r²SCAN+SOC run on intermetallic Ba₂ZnCdSn₂ (C2/m) (remark: doubtful: it includes the strain energy of another functional's geometry) finished: formation energy per atom = -0.6 eV atom⁻¹
DFT (PBEsol) run on intermetallic HfRuGa₅ (P4/mmm) finished: formation energy per atom = -0.4 eV atom⁻¹
r²SCAN+D3(BJ) run on La₃LuLi₄O₄ (lanthanum lutetium lithium oxide) (I4mm) finished: formation energy per atom = -2.0 eV atom⁻¹
MS-PBEl run on TaMo₂AlB₈ (tantalum molybdenum aluminum boride) (P6/mmm) (remark: doubtful: it includes the strain energy of another functional's geometry) finished: formation energy per atom = -0.3 eV atom⁻¹
PBEsol+D3 run on Sn₃Si₂ (tin silicide) (R3m) (remark: doubtful: it includes the strain energy of another functional's geometry) finished: formation energy per atom = 0.1 eV atom⁻¹
LAK run on Ga₂SSe₂ (Cm) (remark: doubtful: it includes the strain energy of another functional's geometry) finished: formation energy per atom = -0.8 eV atom⁻¹
MACE-MPA-0 (machine-learned potential) run on intermetallic Ti₂V₃Cr (R-3m) (remark: doubtful: it relaxed to a cell whose proportions differ from the given one's by over 8%) finished: formation energy per atom = 0.0 eV atom⁻¹
LDA+SOC run on SnPbGe₇Si (Cm) (remark: doubtful: it includes the strain energy of another functional's geometry) finished: formation energy per atom = 0.1 eV atom⁻¹
optB88-vdW run on SiGe₃S₆Se₂ (P1) (remark: doubtful: it relaxed to a cell whose proportions differ from the given one's by over 8%) finished: formation energy per atom = -0.5 eV atom⁻¹
DFT (r2SCAN) run on CdZnGe₂Sb₄ (I-4) finished: formation energy per atom = 0.0 eV atom⁻¹
rVV10 run on ZrTi₂Te₆ (zirconium titanium telluride) (P-31m) finished: formation energy per atom = -0.7 eV atom⁻¹
DFT (PBEsol) run on K₂MgGeSe₄ (I-42m) finished: formation energy per atom = -1.0 eV atom⁻¹